Ti substituting for Si at the (211) twin boundary in C11b MoSi2, solute on the Si site 2.5 Å away from the interface plane, boundary area of 0.85 nm² per solute atom by r2SCAN (remark: not checked against measurements) → segregation energy from substitutional solution in the MoSi2 bulk (negative when the solute is bound) -0.58 eV
B_Si substitutional defect at the metastable tetragonal MoSi2(110)∥α-quartz SiO2(0001) coincidence interface with O-terminated quartz, solute at the most compressed of the Si sites, 1.59 nm² of interface per solute, matching 9:7 surface unit cells, rotated 19°, SiO2 at 4.4% and 4% strain by r2SCAN (remark: not checked against measurements; an idealized interface, with no sites tried inside the SiO2; the partner has distorted; the clean interface may be only metastable; the host has moments that may be an artifact) → segregation energy from substitutional solution in the MoSi2 bulk (negative when the solute is bound) -0.50 eV
Ru occupying Si sites at the coincidence-lattice interface of tetragonal MoSi2(110) against Ti-terminated TiN(111), one solute atom per 0.71 nm², with TiN strained 0.9% and 0.6% to fit a 4:9 surface-cell match at 0.1° rotation by PBEsol (remark: not checked against measurements; an idealized interface, with no sites tried inside the TiN) → impurity segregation energy at the most favourable site with respect to a substitutional lattice site in bulk MoSi2 (negative = exothermic) -2.52 eV